{"compound": "La2BiTe", "space_group": "R-3m", "method": "r2SCAN+rVV10", "hyperbolic window width [eV]": 0.00, "⟨ε2^inter⟩ (800–2500 nm)": 0.84}
{"compound": "orthorhombic Sr4Bi2S", "space_group": "Cmce, No. 64", "method": "r2SCAN+rVV10", "bulk modulus divided by modulus of rigidity": 1.83, "longitudinal elastic wave velocity (vl) [km/s]": 3.38, "S-wave velocity VS [km/s]": 1.90, "average speed of sound [km/s]": 2.12, "Debye temperature [K]": 188, "minimum lattice thermal conductivity [W/m·K]": 0.36}